First-principles data

With HSE06 with independent particles, we obtain for Li3SmAt6 in C2/m (wavelength: 193) an absorption coefficient at 193 nm on HSE06's bands of 98.24 per μm, an electronic permittivity by independent particles on HSE06's bands of 4.82 and a Abbe number on HSE06's bands of 13.4.

With anisotropic Eliashberg theory in PBEsol, we obtain for TaMo2S6 in P63/mcm a superconducting temperature by anisotropic Eliashberg theory of 0.3 K.

With r2SCAN meta-GGA, we obtain for KBaYWO6 in P4/nmm a density of 6.23 g/cm³ and a cohesive energy of 6.21 eV/atom.

Calculations on BeGeSb2 in I-42d with r2SCAN+rVV10 yield a formation energy of 0.02 eV/atom.